DFT results

formula  theory  remark  result
Cd3Ta/a-HfO2  r²SCAN  a learned potential made the glass; this method failed a lab check: effective work function on HfO₂  effective work function 3.69 eV
HfPd/a-HfO2  r²SCAN  a learned potential made the glass; this method failed a lab check: effective work function on HfO₂  effective work function 3.55 eV
Ta3Nb/a-ZrO2  r²SCAN  a learned potential made the glass; this method failed a lab check: effective work function on HfO₂  effective work function 3.93 eV
CoW on amorphous SiO2  r²SCAN  a learned potential made the glass  effective work function 4.36 eV; work function of the separated electrode 4.45 eV; unrelaxed W_sep 1.48 J m⁻²
MoPt on amorphous SiO2  r²SCAN  a learned potential made the glass  effective work function 4.58 eV; work function of the separated electrode 4.59 eV; unrelaxed W_sep 0.990 J m⁻²
Cu3Hf/a-Al2O3  r²SCAN  a learned potential made the glass; this method failed a lab check: effective work function on HfO₂  effective work function 4.04 eV
CrPt/a-ZrO2  r²SCAN  a learned potential made the glass; this method failed a lab check: effective work function on HfO₂  effective work function 4.41 eV
SnV/a-ZrO2  r²SCAN  a learned potential made the glass; this method failed a lab check: effective work function on HfO₂  effective work function 4.20 eV
Hf3Ni/a-Al2O3  r²SCAN  a learned potential made the glass; this method failed a lab check: effective work function on HfO₂  effective work function 3.68 eV
W3Tl on amorphous SiO2  r²SCAN  a learned potential made the glass  effective work function 4.10 eV; work function of the separated electrode 4.07 eV; unrelaxed W_sep 0.304 J m⁻²
BaIr/a-HfO2  r²SCAN  a learned potential made the glass; this method failed a lab check: effective work function on HfO₂  effective work function 3.29 eV
BeTa on amorphous HfO2  r²SCAN  a learned potential made the glass; this method failed a lab check: effective work function on HfO₂  effective work function 3.68 eV
Hf3V/a-ZrO2  r²SCAN  a learned potential made the glass; this method failed a lab check: effective work function on HfO₂  effective work function 3.74 eV
Rh3Nb/a-SiO2  r²SCAN  a learned potential made the glass  effective work function 4.31 eV; work function of the separated electrode 4.49 eV; unrelaxed W_sep 0.903 J m⁻²
Os3Hf/a-HfO2  r²SCAN  a learned potential made the glass; this method failed a lab check: effective work function on HfO₂  effective work function 3.99 eV
Nb3Ni/a-SiO2  r²SCAN  a learned potential made the glass  effective work function 3.98 eV; work function of the separated electrode 4.06 eV; unrelaxed W_sep 1.69 J m⁻²
Cd3Au/a-Al2O3  r²SCAN  a learned potential made the glass; this method failed a lab check: effective work function on HfO₂  effective work function 3.87 eV
TiSi/a-Al2O3  r²SCAN  a learned potential made the glass; this method failed a lab check: effective work function on HfO₂  effective work function 3.85 eV
Y3Au/a-ZrO2  r²SCAN  a learned potential made the glass; this method failed a lab check: effective work function on HfO₂  effective work function 3.60 eV
Sb3Pd on amorphous HfSiO4  r²SCAN  a learned potential made the glass; this method failed a lab check: effective work function on HfO₂  effective work function 4.61 eV
LuMo on amorphous Al2O3  r²SCAN  a learned potential made the glass; this method failed a lab check: effective work function on HfO₂  effective work function 3.45 eV
Ag/a-ZrO2  r²SCAN  a learned potential made the glass; this method failed a lab check: effective work function on HfO₂  effective work function 4.04 eV
Nb/a-SiO2  r²SCAN  a learned potential made the glass  effective work function 3.97 eV; work function of the separated electrode 3.79 eV; unrelaxed W_sep 2.47 J m⁻²
VSi/a-Al2O3  r²SCAN  a learned potential made the glass; this method failed a lab check: effective work function on HfO₂  effective work function 4.23 eV
CrW/a-ZrO2  r²SCAN  a learned potential made the glass; this method failed a lab check: effective work function on HfO₂  effective work function 4.11 eV
Ti3Hf on amorphous HfSiO4  r²SCAN  a learned potential made the glass; this method failed a lab check: effective work function on HfO₂  effective work function 3.90 eV
LuPt/a-Al2O3  r²SCAN  a learned potential made the glass; this method failed a lab check: effective work function on HfO₂  effective work function 3.73 eV
Ir3W/a-HfO2  r²SCAN  a learned potential made the glass; this method failed a lab check: effective work function on HfO₂  effective work function 4.69 eV
Zr3W on amorphous HfO2  r²SCAN  a learned potential made the glass; this method failed a lab check: effective work function on HfO₂  effective work function 3.60 eV
Cr3Ag/a-ZrO2  r²SCAN  a learned potential made the glass; this method failed a lab check: effective work function on HfO₂  effective work function 3.96 eV
IrY/a-HfSiO4  r²SCAN  a learned potential made the glass; this method failed a lab check: effective work function on HfO₂  effective work function 3.72 eV
Ti3Nb/a-Al2O3  r²SCAN  a learned potential made the glass; this method failed a lab check: effective work function on HfO₂  effective work function 3.75 eV